Computed values

PBEsol gives Ti2P4Te (P-6m2, No. 187) (in the Ti2P4Se lattice) a density of states within about 0.2 eV of the Fermi level of 0.521 states/eV per atom.

rev-vdW-DF2 gives TaWSe2Te2 (P-6m2, No. 187) a density of states within about 0.2 eV of the Fermi level of 0.556 states/eV per atom.

LDA gives WMoO6 (P4/mmm) (at 7.5 GPa) (remark: doubtful) a density of states within about 0.2 eV of the Fermi level of 0.091 states/eV per atom.

r²SCAN+rVV10 gives Ta2MoCN2 (Amm2, No. 38) a density of states within about 0.2 eV of the Fermi level of 0.158 states/eV per atom.

rev-vdW-DF2 predicts that SnReTe4 (P-6m2, No. 187) has a density of states within about 0.2 eV of the Fermi level of 0.719 states/eV per atom.

optB88-vdW gives CaPt2Cd (Fm-3m, No. 225) (remark: doubtful) a density of states within about 0.2 eV of the Fermi level of 0.433 states/eV per atom.

LAK gives ScTaInC (P63mc, No. 186) a density of states within about 0.2 eV of the Fermi level of 0.230 states/eV per atom.

PBEsol predicts that Ta3NiSi4 (Pm, No. 6) has a density of states within about 0.2 eV of the Fermi level of 0.438 states/eV per atom.